DFT results

monoclinic Zn6S2Se3Te in Pm, neutral vacant Zn site (site 1 of 6), vs. pure elements, 24 atoms/cell by PET-OMat-S (machine-learned potential) => defect formation energy 2.60 eV